Computed values

monoclinic SrKBP$_2$O$_8$ (Cc) was studied in HSE06, where its calculated min. direct gap equals 7.31 eV and its calculated E$_{gap}$ with SO coupling equals 7.25 eV. Within r2SCAN+U, hexagonal W$_3$Mg$_2$O$_8$ (P6$_3$mc) is found to have a formation enthalpy of -2.32 eV atom⁻¹. Within r2SCAN, rhombohedral RhAlZn$_3$O$_6$ (R3m) is found to have a volume of 10.9 A^3/atom. cubic AlFeCo$_2$ (Fm$\bar{3}$m) (double counting: fixed, bands: r2scan, kelvin: 600) was studied in r2SCAN+DMFT at 600 K with a fixed double counting, where its resistivity change with the assumed scattering rate scaled by 0.1 equals 6 %, its DMFT power factor in the paramagnetic state at 600 K equals 2.8 μW/(cm K²) and its electronic contribution to the thermal conductivity of the paramagnetic phase at 600 K (DMFT) equals 8.8 W/(m K). tetragonal Co$_2$LaGe$_2$(105) surface (I4/mmm) was studied in r2SCAN, where its specific surface energy equals 1.23 J/m². Within r2SCAN, Ga2GeS (I-42d) is found to have a bulk modulus K of 65 GPa. rhombohedral ZrGeO$_3$ (R$\bar{3}$) was studied in r2SCAN+U+rVV10, where its largest eigenvalue of κ$_{lat}$ (r2SCAN+U, phonon BTE, T = 300 K) equals 8.44 W/(m K). rhombohedral In$_2$Sc$_2$S (R$\bar{3}$m) was studied in r2SCAN, where its net magnetization equals 0.00 μ_B/atom.